With r2SCAN, we obtain for the Sc2Ti2Ge2N(100) surface in I4/mmm, no. 139 (d_slab = 10.0 Å) a surface energy per unit area of 1.70 J/m^2.
With PET-MAD-S 1.6 (machine-learned potential), we obtain for the MgZr2Mo(110) surface in P4/mmm, no. 123 (d_slab = 7.2 Å) a surface energy per unit area of 1.70 J/m^2.